First-principles data

Within r2SCAN+rVV10 with HSE06 band edges, MgTi₂O₅ (001) [Cmcm] on top of ZnSnSb₂ (110) [I4̄2d] is found to have a valence offset (film less substrate) of -3.66 eV and a conduction offset (film less substrate) of 0.43 eV.
Ba₂PbO₄ (001) [I4/mmm] covered by NiSi (111) [Pnma] was studied in r2SCAN+rVV10 with HSE06 band edges (remark: this method failed a lab check: a barrier's change between two metals on one substrate), where its electron barrier equals -0.16 eV and its hole barrier equals 2.57 eV.
Within r2SCAN+rVV10, P4/mmm TiAl(110) on F-43m InP(110) (remark: this method failed a lab check: work of separation) is found to have a work of separation of 1.96 J/m².
a Ti (0001)/β-YF3-type YF₃ (111) stack was studied in r2SCAN+rVV10 with HSE06 band edges, where its electron barrier equals 2.99 eV.
Within r2SCAN+rVV10, a TaP (101) [I4₁md]/TiS₂ (0001) [P3̄m1] junction is found to have a shortest distance across of 2.33 Å and an interface dipole of -1.21 eV.
Within r2SCAN+rVV10, an Ag (111)/spinel-type ZnGa₂O₄ (001) stack is found to have a spacing of 1.84 Å.
Within r2SCAN+rVV10, a MoGe₂ (001) [Pnma]/ScAuSn (110) [F4̄3m] junction is found to have a shortest distance across of 2.58 Å and an interface dipole of -0.02 eV.
the largely disordered BaZr/a-ZrO₂ interface, with 7 interfacial O atoms per nm² was studied in r2SCAN with HSE06 band edges (remark: a learned potential made the glass; doubtful), where its hole barrier equals 4.413 eV.